r2SCAN meta-GGA gives zinc-blende BN (remark: doubtful: it includes the strain energy of another functional's geometry) a structural energy difference relative to the P-6m2 form of 72.71 meV/atom.
DFT (PBEsol) gives TiTa in No. 166 (remark: doubtful: it includes the strain energy of another functional's geometry) a structural energy difference relative to the P-6m2 form of -8.12 meV/atom.